Pt2AgAu (space group P2/m) (-1% biaxial strain in the (001) plane) was studied in r2SCAN, where its density of states within about 0.2 eV of the Fermi level equals 0.418 states/eV per atom, its mean Fermi velocity equals 7.364 10⁵ m/s, its energy relative to the unstrained cell equals 3.455 meV/atom and its mean in-plane stress, positive in tension equals -3.681 GPa.